Calculated properties

Formula & Symmetry & System & Functional & Remark & Result \\
\hline
monoclinic HfO2 & P21/c & interstitial Ni & r2SCAN & - & distance from the Ni atom to its nearest neighbour, O (charge +3) 1.85 Å \\
rutile tin dioxide & - & Ni substituting for Sn (Ni_{Sn}) & r2SCAN & - & distance from the Ni atom to its nearest neighbour, O (charge -2) 2.05 Å; displacement of the Ni atom from the lattice site (charge -2) 0.00 Å \\
magnesium oxide & - & Ni substituting for Mg (Ni_{Mg}) & r2SCAN & - & distance from the Ni atom to its nearest neighbour, O (charge -1) 2.14 Å; displacement of the Ni atom from the lattice site (charge -1) 0.00 Å \\
hexagonal lanthanum oxide & - & interstitial Ni (Ni_{i}) & DD-RSH-CAM & - & distance from the Ni atom to its nearest neighbour, O (charge +4) 2.05 Å; distance from the Ni atom to its nearest neighbour, O (charge +2) 2.20 Å; distance from the Ni atom to its nearest neighbour, O (charge +1) 1.96 Å; distance from the Ni atom to its nearest neighbour, O (charge 0) 1.75 Å; distance from the Ni atom to its nearest neighbour, O (charge -1) 1.82 Å; distance from the Ni atom to its nearest neighbour, O (charge -2) 2.20 Å \\
Si2ON2 & Cmc21 & Ni on Si's site & DD-RSH-CAM & - & distance from the Ni atom to its nearest neighbour, O (charge +2) 1.83 Å; displacement of the Ni atom from the lattice site (charge +2) 0.27 Å; distance from the Ni atom to its nearest neighbour, O (charge +1) 1.78 Å; displacement of the Ni atom from the lattice site (charge +1) 0.20 Å; distance from the Ni atom to its nearest neighbour, O (charge 0) 1.75 Å; displacement of the Ni atom from the lattice site (charge 0) 0.13 Å \\
YAG (Y3Al5O12) & Ia-3d & Ni on Al's site, on the 16a site with 6 O neighbours at a mean 1.92 Å & DD-RSH-CAM & - & distance from the Ni atom to its nearest neighbour, O (charge -2) 2.05 Å; displacement of the Ni atom from the lattice site (charge -2) 0.03 Å \\
alpha-TeO2 & P41212 & Ni on Te's site & HSE06 & this charge state isn't settled & distance from the Ni atom to its nearest neighbour, O (charge -4) 1.90 Å; displacement of the Ni atom from the lattice site (charge -4) 0.67 Å \\
monoclinic zirconia & - & Ni substituting for Zr (Ni_{Zr}) & HSE06 & - & distance from the Ni atom to its nearest neighbour, O (charge -2) 1.98 Å; displacement of the Ni atom from the lattice site (charge -2) 0.26 Å; distance from the Ni atom to its nearest neighbour, O (charge -3) 1.95 Å; displacement of the Ni atom from the lattice site (charge -3) 0.82 Å \\